Computed values

α-cristobalite SiO2(101) with 4.9 single silanols per nm², reaction O-SiMe(NMe2)2* + H2O → O-SiMe(NMe2)(OH)* + HNMe2 (co-reactant's ligand exchange; following O-H* + SiMe(NMe2)3 → O-SiMe(NMe2)2* + HNMe2; the grafted Si is bonded to one O of the surface), 1.63 nm² cell / HSE06-D3(BJ)//r²SCAN+rVV10 / theoretical HOMO–LUMO gap of the thin slab before reaction (including surface states): 4.97 eV / highest occupied level of the slab relative to the vacuum level before the reaction: -5.79 eV / vacuum-aligned lowest empty level of the slab before the surface reaction: -0.83 eV / theoretical HOMO–LUMO gap of the thin slab after reaction (including surface states, any gaseous by-product removed): 5.26 eV / highest occupied level of the slab relative to the vacuum level after the reaction and removal of any gaseous product: -6.28 eV / vacuum-aligned lowest empty level of the slab after reaction and purge of any gaseous product: -1.02 eV
Si(100)-(2×1), with one NH2 and one H on each dimer, and every NH2 on the same side of the row, etch step (*Si)2(*SiH)Si(NH2) + HCl(g) → (*Si)(*SiH)SiCl(NH2) + *SiH (HCl breaking the Si-Si back bond), 1.18 nm² cell / r²SCAN+rVV10 (remark: its k-points omit Γ, so the gap may be too wide) / theoretical HOMO–LUMO gap of the thin slab before the step, including surface states: 1.52 eV / theoretical HOMO–LUMO gap of the thin slab after the step (including surface states, any gaseous product removed): 1.64 eV